Calculated properties

Within LDA, Ni4Br5Cl3 (space group P1) (remark: doubtful: it includes the strain energy of another functional's geometry) is found to have an energy of mixing from NiCl2 and NiBr2 in the P21/c structure of 2.225 meV/atom.